formula, case, theory, remark, "overall ESR hyperfine broadening from In, Ga and H nuclei (standard deviation σ) [mT]", "standard deviation of the complete electron paramagnetic resonance line shape from hyperfine coupling to all indium, gallium and hydrogen nuclei but the single largest contributor [mT]", fractional spin participation ratio in a supercell of approximately 170 atoms
InGaZnO₄ in the amorphous state, "O vacancy holding one H (charge 0; as H on metal; the missing O was bonded to 2 In and 1 Zn; nearest metals In at 2.0 Å, In at 2.0 Å, Zn at 2.2 Å, Ga at 2.9 Å and Ga at 3.0 Å)", LAK on r2SCAN geometries, not checked against measurements; a learned potential made the glass; it may ionize in a larger cell; this form is never the stable one in HSE06, 293.7, 137.7, 0.056